formula & symmetry & case & theory & result \\
\hline
ordered Ge$_{0.625}$Si$_{0.375}$ & P3m1, #156 & at 2 GPa & Tersoff (force field) & mean atomic volume 21.1 Å3/atom \\
rock-salt VC & Fm-3m & - & r2SCAN & bulk modulus K 322 GPa \\